formula, symmetry, system, functional, remark, result
"amorphous mixed oxide of indium, gallium and zinc in the atomic proportions 1:1:4", -, "H atom (neighbours Ga at 1.59 Å (which has 3 O), In at 2.21 Å (5 O); nearest O at 2.54 and 2.57 Å) at interstitial H (charge -1; as H on metal; nearest metals Ga at 1.6 Å, In at 2.2 Å, Zn at 2.5 Å, In at 3.4 Å and Ga at 3.5 Å)", r²SCAN, "such values missed their lab check, which had only other elements; a learned potential made the glass; usually not the lowest form at this charge; includes a lasting rearrangement of the glass", electric quadrupole coupling constant C_Q of the ²H nucleus 0.078 MHz; asymmetry parameter of the nuclear quadrupole interaction 0.06
gas-phase reaction HfCl4 + Si(OH)(OSiH3)3 → Hf(OH)Cl3 + SiCl(OSiH3)3, -, second reactant: a molecular model of a lone silanol; surface modeled: silica, ωB97X-D3(BJ), "another of the model's groups binds in the highest saddle, which may lie too low", "entropy of activation at 298 K with respect to the free reactants (singlet channel, 1 bar standard state) -234.7 J/(mol K); vibrational zero-point component of Δ‡H on the singlet PES referenced to the separated reactants 6.9 kJ mol⁻¹"
alpha-AlF3, R-3c, B on F's site, DD-RSH-CAM, this charge state isn't settled, d_NN(B–F) at q = 0 1.69 Å; magnitude of the B displacement from its lattice site for defect charge 0 0.75 Å; d_NN(B–Al) at q = -1 2.00 Å; magnitude of the B displacement from its lattice site for defect charge -1 0.56 Å; d_NN(B–Al) at q = -2 2.01 Å; magnitude of the B displacement from its lattice site for defect charge -2 0.76 Å
H2S on an amorphous SiO2 surface with an Si-CH3 density of 4.1 nm⁻², -, "intact molecule, surface coverage 0.69 nm^-2", r2SCAN+rVV10, "one small patch, and a learned potential made the glass", "surface deformation energy 0.01 eV; adsorbate contribution to the deformation energy 0.00 eV; interaction energy of the deformed adsorbate and surface -0.37 eV; E_ads,nl (nonlocal dispersion part of the adsorption energy) -0.16 eV; adsorption ΔZPE 0.04 eV; highest harmonic wavenumber of the adsorbate 2701 1/cm"